Calculations on C-site Zn in trigonal ditungsten carbide (W2C) (P-31m) (lowest-energy inequivalent site) with RPBE on r2SCAN geometries (remark: not checked against measurements) yield a heat of solution of zinc (references: bulk Zn, diamond-phase carbon) of 4.43 eV.

With PBEsol on r2SCAN geometries, we obtain for an extra Ta atom in fluorosilicate glass (SiOF) with 7% F (charge +3, Fermi level at mid-gap, mean over cells' lowest sites) (remark: not checked against measurements; the glass is a bond-switching model) a solution energy relative to bulk Ta of 7.16 eV and a dissolution energy with respect to a free Ta atom of -1.77 eV.

Calculations on an extra thallium atom in porous organosilicate glass (SiCOH) with a 2:3 methyl-to-Si ratio (charge state +1, E_F at midgap, averaged over the lowest-energy site of each cell) with r2SCAN meta-GGA (remark: not checked against measurements; the glass is a bond-switching model) yield a solution energy relative to bulk Tl of 0.49 eV and a dissolution energy with respect to a free Tl atom of -1.59 eV.

Calculations on Sn interstitial in hydrogenated amorphous silicon carbonitride (a-SiCN:H, 21 at.% H) (charge state +2, E_F at midgap, averaged over the lowest-energy site of each cell) with r2SCAN+rVV10 on r2SCAN geometries (remark: not checked against measurements; the glass is a bond-switching model; the guest binds to a flaw of the glass in some cells; the glass settled further in some cells) yield a solution energy relative to bulk Sn of 1.71 eV and a dissolution energy with respect to a free Sn atom of -1.68 eV.

With PBEsol on r2SCAN geometries, we obtain for O-site Mn in tetragonal iridium oxide (IrO2) (P4_2/mnm) (rich limits from the elemental reference phases or the onset of spontaneous vacancy formation, neglecting secondary compound phases) (remark: not checked against measurements) a solution energy of Mn under Ir-rich conditions, relative to bulk Mn of 3.15 eV and a solution energy of Mn under O-rich conditions, relative to bulk Mn of 4.47 eV.

Calculations on one Kr atom in GeS2 (amorphous) (lowest-energy site in one cell, centered 3.35 Å from the nearest atom of the pristine glass, shortest contact Kr–S 3.43 Å) with r2SCAN on r2SCAN+rVV10 geometries (remark: not checked against measurements; a learned potential made the glass) yield an E_sol (vs. free gas, < 0 if bound) of 0.05 eV.

Calculations on Si-site Ti in orthorhombic iridium monosilicide (IrSi) (Pnma) (rich limits from the elemental reference phases or the onset of spontaneous vacancy formation, neglecting secondary compound phases) with r2SCAN meta-GGA (remark: not checked against measurements) yield a solution energy of Ti under Ir-rich conditions, relative to bulk Ti of -1.08 eV and a solution energy of Ti under Si-rich conditions, relative to bulk Ti of 0.38 eV.

With r2SCAN meta-GGA, we obtain for a single Y atom inserted into the a-Si:H network at 10 at.% H (charge state +3, E_F at midgap, averaged over the lowest-energy site of each cell) (remark: not checked against measurements; a learned potential made the glass; the glass settled further in some cells) a solution energy relative to bulk Y of -0.24 eV and a dissolution energy with respect to a free Y atom of -4.35 eV.

With PBEsol on rescaled r2SCAN geometries, we obtain for the bound vacancy–iodine pair in cubic molybdenum (Mo) (Im-3m) (I coordination: 14 Mo, incl. E_f(vacancy), I source: I2 gas) (remark: not checked against measurements) a heat of solution without zero-point correction of 2.75 eV and a solution energy including r2SCAN zero-point energy of 2.77 eV.

With r2SCAN meta-GGA, we obtain for vanadium-site Zr in trigonal divanadium nitride (V2N) (P-31m) (remark: not checked against measurements) a defect formation energy of dissolved Zr, chemical potentials fixed by bulk Zr and bulk V of 0.62 eV.

Calculations on Os-site Ti in cubic OsAl (Pm-3m) with RPBE on r2SCAN geometries (remark: not checked against measurements) yield a defect formation energy of dissolved Ti, chemical potentials fixed by bulk Ti and bulk Os of -0.21 eV.

With HSE06 on r2SCAN geometries, we obtain for an excess Rh atom in non-crystalline Al3O3N (charge state +2, E_F at midgap, averaged over the lowest-energy site of each cell) (remark: not checked against measurements; a learned potential made the glass) a dissolution energy with respect to a free Rh atom of -1.55 eV.

With RPBE on r2SCAN geometries, we obtain for Ta on Hf's site in Hf (P63/mmc) (remark: not checked against measurements) a solution energy of Ta relative to bulk Ta of 0.59 eV.

With PBEsol on r2SCAN geometries, we obtain for an excess Co atom in non-crystalline Sc2O3 (charge state -1, E_F at midgap, averaged over the lowest-energy site of each cell) (remark: not checked against measurements; a learned potential made the glass) a solution energy relative to bulk Co of 3.35 eV and a dissolution energy with respect to a free Co atom of -2.47 eV.

With optB86b-vdW on r2SCAN geometries, we obtain for Pd-site Mg in hexagonal palladium silicide (Pd2Si) (P-62m) (most favorable crystallographically distinct site, rich conditions limited only by the pure elements or spontaneous vacancies, no other intermetallics or compounds included) (remark: not checked against measurements) a solution energy of Mg under Pd-rich conditions, relative to bulk Mg of 0.04 eV and a solution energy of Mg under Si-rich conditions, relative to bulk Mg of -0.97 eV.

Calculations on a substitutional In impurity in hexagonal zirconium (Zr) (P6_3/mmc) with optB86b-vdW on r2SCAN geometries (remark: not checked against measurements) yield a solution energy of In relative to bulk In of -0.72 eV.

Calculations on In on V's site in V2AlC (P63/mmc) with RPBE on r2SCAN geometries (remark: not checked against measurements) yield a defect formation energy of dissolved In, chemical potentials fixed by bulk In and bulk V of 4.02 eV.

Calculations on interstitial C in orthorhombic zirconium disilicide (ZrSi2) (Cmcm) (most stable position, C coordination: 3 Si + 2 Zr, C precursor: CH4, by-product: H2) with r2SCAN meta-GGA (remark: not checked against measurements) yield a heat of solution without zero-point correction of 4.01 eV and a heat of solution with zero-point correction of 3.47 eV.

Calculations on an extra Ga atom in amorphous Ta50C25N25 (relaxed from the largest voids, mean over sites) with PBEsol on r2SCAN geometries (remark: not checked against measurements; a learned potential made the glass; the glass settled further at some sites) yield a solution energy relative to bulk Ga of 0.48 eV.

Calculations on W-site Mg in cubic tungsten mononitride (WN) (Pm-3m) (rich limits from the elemental reference phases or the onset of spontaneous vacancy formation, neglecting secondary compound phases) with PBEsol on r2SCAN geometries (remark: not checked against measurements) yield a solution energy of Mg under W-rich conditions, relative to bulk Mg of 1.41 eV and a solution energy of Mg under N-rich conditions, relative to bulk Mg of 0.32 eV.

Calculations on one CO molecule in amorphous As2Se3 (at one cell's lowest site, centred 2.7 Å from the nearest atom of the undisturbed glass, closest contact C to As 2.76 Å) with PBE0-D3(BJ) on r2SCAN+rVV10 geometries (remark: not checked against measurements; a learned potential made the glass) yield an E_sol (vs. free gas, < 0 if bound) of -0.19 eV.

Calculations on an extra Rh atom in amorphous La2O3 (charge +3, Fermi level at mid-gap, mean over cells' lowest sites) with HSE06 on r2SCAN geometries (remark: not checked against measurements; a learned potential made the glass; the glass settled further in some cells) yield a dissolution energy with respect to a free Rh atom of -2.33 eV.

Calculations on one NH3 molecule in GeO2 (amorphous) (lowest-energy site in one cell, centered 2.49 Å from the nearest atom of the pristine glass, shortest contact H–O 1.98 Å) with rev-vdW-DF2 on r2SCAN+rVV10 geometries (remark: not checked against measurements; a learned potential made the glass) yield an E_sol (vs. free gas, < 0 if bound) of -1.10 eV.

Calculations on In on N's site in TaN (P-6m2) with RPBE on r2SCAN geometries (remark: not checked against measurements; may not be converged with the cell's size) yield a dissolution energy of In with bulk In and N2 as reference states of 12.62 eV.